{"formula": "Cu6V2S4TeSe3", "sg": "Cm", "case": "+1% biaxial strain in the (001) plane", "xc": "HSE06", "calculated band gap [eV]": 1.6}